First-principles data

According to HSE06 hybrid DFT, AgNb2Ta3 (P4/mmm, no. 123) has an average volume per atom of 18.0 Å³ per atom. According to r2SCAN meta-GGA, SnZn2GeP4 (I-4, no. 82) (+1.2% [100]/[001] shear strain) has a strain energy E_s of 0.601 meV atom⁻¹ and a τ of 0.757 GPa. At the PET-OMat-S (machine-learned potential) level, GeSi3 (Cc, no. 9) (ε_[100] = +3%, uniaxial) shows a strain energy E_s of 6.643 meV atom⁻¹ and an applied uniaxial stress (σ > 0 for tension) of 3.424 GPa. According to PBEsol+SOC, IrRuSrS6 (P312, no. 149) has a calculated bandgap energy of 0.00 eV. At the r2SCAN meta-GGA level, CuV (Pm-3m, no. 221) shows a N(E) within ~0.2 eV of E_F of 0.769 states/eV per atom and a Fermi velocity averaged over the Fermi surface of 2.179 10⁵ m/s. At the HISS level, Sc4Au4Cu3Ag (I4mm) shows a N(E) within ~0.4 eV of E_F of 0.266 states/eV per atom and a mixing enthalpy with respect to P4/mmm ScAuAg and P4/mmm ScAuCu of 8.448 meV atom⁻¹. At the LAK level, NbRh3Cd2 (P4/mmm) (remark: doubtful: it includes the strain energy of another functional's geometry) shows a formation energy of -0.30 eV atom⁻¹. According to r2SCAN meta-GGA, Ba2ZnF6 (P-3m1) (+0.75% uniaxial strain along [0001]) has a low-frequency dielectric constant of 13.3. At the r2SCAN meta-GGA level, AgNi3N (Pm-3m, no. 221) (+3% biaxial strain parallel to (001), zero out-of-plane strain) shows a mean nearest-neighbour distance of 2.084 Å, a minimum first-shell distance around Ag of 2.722 Å and a d_max from Ag to its first coordination shell of 2.762 Å. According to vdW-DF3-opt2, IrPtW2 (Amm2, no. 38) (remark: doubtful: it includes the strain energy of another functional's geometry) has a formation energy of -0.15 eV atom⁻¹. At the DFT (PBEsol) level, Zr3Mg (I4/mmm, no. 139) (under biaxial strain of +0.75% in the (001) plane) shows a lowest optical-branch frequency at the BZ center (negative for an imaginary mode) of 111.0 cm^-1. At the rVV10 level, AlInSe2Te (Cm, no. 8) (under biaxial strain of +1.6% in the (001) plane) (remark: without LO-TO splitting) shows an ω_max(Γ) of 287 cm^-1. At the HSE06 hybrid DFT level, Ti5Mg (P-6m2, no. 187) (external pressure of 15 GPa) shows an average volume per atom of 15.9 Å³ per atom. According to HSE06 hybrid DFT, CoZr2 (I4/mmm, no. 139) has a single-crystal elastic constant C13 of 73.24 GPa, a single-crystal elastic constant C33 of 177.2 GPa, a single-crystal elastic constant C44 of 73.06 GPa, a maximum spin magnetic moment on a single atom of 1.796 Bohr magnetons, a VRH Poisson's ratio of 0.256 and a longitudinal wave velocity of the polycrystalline aggregate of 5.295 km s⁻¹. At the r2SCAN meta-GGA level, chalcopyrite silver aluminum telluride shows an a-axis length of 6.375 Å, a unit-cell edge length c of 12.10 Å, a density ρ of 5.269 g cm⁻³, a mean nearest-neighbour distance of 2.676 Å, a minimum first-shell distance around Al of 2.635 Å and a d_max from Al to its first coordination shell of 2.635 Å. Measurements on it find a = 6.309, c = 11.85 Å (chalcopyrite, 298 K). At the SOGGA level, MnPtNi2 (P4/mmm, no. 123) shows a lowest optical-branch frequency at the BZ center (negative for an imaginary mode) of 167.3 cm^-1. At the HSE06 hybrid DFT level, Ga5PtZr (P4/mmm, no. 123) shows a calculated bandgap energy of 0.00 eV. At the PET-MAD-S 1.6 (machine-learned potential) level, Ba2MgCrO6 (Fm-3m) shows an average volume per atom of 12.5 Å³ per atom. According to r2SCAN meta-GGA, HfSc2SrO6 (P-3m1, no. 164) has a conduction-band effective mass of 1.07 m0. At the r2SCAN meta-GGA level, IrCsSe2 (P6_3/mmc, no. 194) (same cell size and shape as CsIrS2) shows a mean nearest-neighbour distance of 2.677 Å and a mean distance between the selenium site and the 3 closest atoms of 2.476 Å. At the LAK level, Ti3S2Se4 (P-3m1, no. 164) shows a N(E) within ~0.2 eV of E_F of 0.207 states/eV per atom. According to PET-OMAD-S+D3(BJ) (machine-learned potential), Ga7P2As3Sb2 (R3m) has an isotropic shear modulus μ (Hill approximation) of 35.42 GPa, a polycrystalline Young's modulus (Hill) of 90.50 GPa, a single-crystal elastic constant C11 of 119.8 GPa, a single-crystal elastic constant C12 of 43.36 GPa, a single-crystal elastic constant C13 of 36.89 GPa and a single-crystal elastic constant C33 of 136.4 GPa. According to SevenNet-l3i5 (machine-learned potential), Ba3SrAsBiO (Imm2, no. 44) has an isotropic shear modulus μ (Hill approximation) of 10.61 GPa, a polycrystalline Young's modulus (Hill) of 27.77 GPa, a max. Γ phonon freq. (computed cell) of 245.4 cm^-1, a mixing enthalpy with respect to I4mm Sr4AsBiO and I4mm Ba4AsBiO of -7.470 meV atom⁻¹, a VRH Poisson's ratio of 0.309 and a longitudinal wave velocity of the polycrystalline aggregate of 2.671 km s⁻¹. At the SevenNet-0 (machine-learned potential) level, NbTa5Zr2O12 (P1, no. 1) shows an average volume per atom of 14.3 Å³ per atom.